First-principles data

According to r2SCAN ΔSCF on r2SCAN+rVV10 geometries, an Al atom (in AlCl; bonded to Cl, and to 3 O of the surface) of the adsorbed product of the step O-H* + O-AlMeCl* → (O)2AlCl* + CH4 (earlier: AlMe2Cl monomer binds at O-H and loses Me as CH4) on hydroxylated α-Al2O3(0001), with 15.3 bridging OH per nm² (coverage 0.73 per nm²) (remark: its lab check passed, but had no case like this; its calibration, in a metal, may not carry over; the product may have lower forms) has an Al 2p3/2 core-electron binding energy (CEBE) from the adsorbate-free substrate's vacuum level on a scale anchored to one measured line of 78.04 eV.